{"compound": "GaAl2(PO4)3", "space_group": "C2", "method": "QSGW with the vertex", "band gap by QSGW with the vertex [eV]": 10.41, "least direct gap by QSGW with the vertex [eV]": 10.52}